Calculations on NaInSTe (Cc) with r²SCAN yield an average In-site bond length (2 nearest neighbors) of 2.483 Å.